DFT results

r2SCAN ΔSCF on r2SCAN+rVV10 geometries run on amorphous SiO2 with 4.1 Si-CH3 per nm², C atom (in CH3; bonded to 3 H, and to Si of the surface) of reacted InMe3 (split into C2H6In (on O) and CH3 (on Si)), coverage 0.69 per nm² (remark: its lab check passed, but had no case like this; one small patch, and a learned potential made the glass; other products may be lower) finished: binding energy Eb of the carbon 1s level with respect to the vacuum level of the surface without adsorbates (calibrated to one measured line) = 289.72 eV